{"compound": "Y2Ir3GaSi4", "space_group": "P-4m2", "system": "Al substituting for Ga, 1 in 4", "method": "rev-vdW-DF2", "electronic density of states near the Fermi level (within about 0.4 eV) [states/eV per atom]": 0.478}
{"compound": "ZnLaC", "space_group": "No. 12", "system": "magnesium-for-zinc substitution, 1 in 8", "method": "HSE12s", "electronic density of states near the Fermi level (within about 0.4 eV) [states/eV per atom]": 0.570}
{"compound": "BaRh2GeP", "space_group": "I4mm", "method": "PET-OMat-S (machine-learned potential)", "G_VRH [GPa]": 38.35, "Hill-averaged Young's modulus [GPa]": 98.37, "second-order elastic constant C11 [GPa]": 143.2, "second-order elastic constant C12 [GPa]": 55.69, "second-order elastic constant C13 [GPa]": 46.74, "second-order elastic constant C33 [GPa]": 104.1}
{"compound": "GaCo₂Y₂", "space_group": "No. 127", "method": "PET-OMat-S (machine-learned potential)", "volume per atom [A^3/atom]": 18.5}
{"compound": "SnGe₆Se₃Te₄", "space_group": "No. 8", "system": "neutral vacancy on the germanium sublattice (site 4 of 6), 42-atom cell", "method": "rVV10", "calculated largest spacing between adjacent energy levels near the Fermi level [eV]": 0.476, "calculated gap between the highest occupied and lowest unoccupied levels [eV]": 0.000}
{"compound": "Al₃Co₂", "space_group": "No. 139", "method": "HISS", "calculated band-gap energy [eV]": 0.00}
{"compound": "PbCuK₂N₆O₁₂", "space_group": "No. 69", "system": "neutral interstitial copper, 44-atom cell, from the pure elements", "method": "DFT (PBEsol)", "remark": "doubtful", "ΔE_f [eV]": 1.49}
{"compound": "NiPdLaSb₂ (1 0 0)", "space_group": "No. 129", "system": "9.1 Å film", "method": "HSE06 hybrid DFT", "calculated band-gap energy [eV]": 0.00}
{"compound": "La₅PAs₄ (0 1 0)", "space_group": "No. 71", "system": "6.1 Å film", "method": "DFT (PBEsol)", "surface energy per unit area [J m⁻²]": 0.65}
{"compound": "NaAgIn2Te4", "space_group": "I-4", "system": "Pb substituting for Ag, 1 in 4", "method": "DFT-LDA", "remark": "doubtful: it includes the strain energy of another functional's geometry", "substitution energy [eV]": 0.75}
{"compound": "Co₃Ir₄Ru (1 1 0)", "space_group": "No. 123", "system": "5.6 Å film", "method": "DFT (PBEsol)", "net magnetic moment μ [μB per atom]": 0.41}
{"compound": "Zn3Se2Te", "space_group": "Cc", "method": "PET-OMAD-S (machine-learned potential)", "bulk elastic modulus [GPa]": 57}
{"compound": "Fe₄YGe₂", "space_group": "No. 136", "method": "HSE06 hybrid DFT", "calculated band-gap energy [eV]": 0.00}
{"compound": "AgNi₂PdSc₄", "space_group": "No. 166", "system": "neutral vacancy on the nickel sublattice, 32-atom cell, from the pure elements", "method": "r2SCAN+rVV10", "ΔE_f [eV]": 1.36}
{"compound": "Au₂Sr₂Sb", "space_group": "No. 71", "system": "bismuth-for-antimony substitution, 16.7% Bi", "method": "DFT (PBEsol)", "electronic density of states near the Fermi level (within about 0.4 eV) [states/eV per atom]": 0.490}
{"compound": "CuMgSb", "space_group": "No. 36", "system": "neutral magnesium-on-antimony antisite, 24-atom cell", "method": "r2SCAN meta-GGA", "avg. 1NN radial relaxation around the defect (+ outward, − inward) [Å]": -0.025, "largest host-atom relaxation distance [Å]": 0.098}
{"compound": "MoNiAl10", "space_group": "R-3", "system": "Fe substituting for Ni, 1 in 4", "method": "DFT (PBEsol)", "electronic density of states near the Fermi level (within about 0.4 eV) [states/eV per atom]": 0.489}
{"compound": "Ga₃PSb₂ (112̄0)", "space_group": "No. 156", "system": "4.2 Å film", "method": "DFT (PBEsol)", "CBM depth below vacuum [eV]": 3.85}
{"compound": "NiCoZr₂", "space_group": "No. 11", "method": "DFT (PBEsol)", "ΔH_f [eV atom⁻¹]": -0.43}
{"compound": "RhPdAu7", "space_group": "Imm2", "method": "r2SCAN meta-GGA", "mean Au–neighbor distance (12 nearest neighbors) [Å]": 2.879}
{"compound": "GeGaSbSe", "space_group": "P3m1", "system": "sheet, 2 layers", "method": "DFT-LDA", "hole eff. mass (directional harmonic avg.) [mₑ]": 0.186}
{"compound": "AgHS", "space_group": "Aem2", "system": "sheet, 1 layer", "method": "rVV10", "CBM depth below vacuum [eV]": 3.50}
{"compound": "Pt₅MoV₄ (1 1 0)", "space_group": "No. 123", "system": "7.6 Å film", "method": "DFT (PBEsol)", "surface energy per unit area [J m⁻²]": 2.97}
{"compound": "InZr₄SiC₂", "space_group": "No. 187", "system": "neutral zirconium-on-indium antisite, 32-atom cell", "method": "r2SCAN meta-GGA", "electronic density of states near the Fermi level (within about 0.4 eV) [states/eV per atom]": 0.420}